Computed values

When Sc6Ir5Cu (Immm) is calculated with r2SCAN, the average Bader volume of Sc is 9.7 Å³, the average Bader volume of Ir is 24.7 Å³ and the average Bader volume of Cu is 17.4 Å³. When Ca4InGa3 (Pmm2) is calculated with r2SCAN, the average Bader volume of Ca is 16.1 Å³, the average Bader volume of In is 40.7 Å³ and the average Bader volume of Ga is 36.6 Å³. We ran r2SCAN on Mn2CuSnGe (Pmma) and found that its average Bader volume of Mn is 12.1 Å³, its average Bader volume of Cu is 14.3 Å³, its average Bader volume of Sn is 22.2 Å³ and its average Bader volume of Ge is 19.5 Å³. When cupric fluoride (Pbca) is calculated with r2SCAN+U, the average Bader volume of Cu is 9.3 Å³ and the average Bader volume of F is 11.6 Å³.